We ran r2SCAN on cubic TlB2F7 (Pa-3) and found that its average volume per atom is 14.8 Å³ per atom.